Simulation summary

[mBEEF] SnNi₂Sb (P6̄m2), neutral nickel vacancy, 32-site supercell: average DOS within approximately ±0.4 eV of the Fermi level = 0.477 states/eV per atom
[optPBE-vdW] L12 Co₃Ta, bismuth on the tantalum site, substitution level 1/8: average DOS within approximately ±0.4 eV of the Fermi level = 1.163 states/eV per atom
[r2SCAN+SOC] NbPt2 (Immm), (110) surface, 9.1 Å film: theoretical Eg = 0.00 eV
[LDA] In2Bi2Te5 (P-3m1), Sn substituting for In, 1 in 8 (remark: doubtful): average DOS within approximately ±0.4 eV of the Fermi level = 0.344 states/eV per atom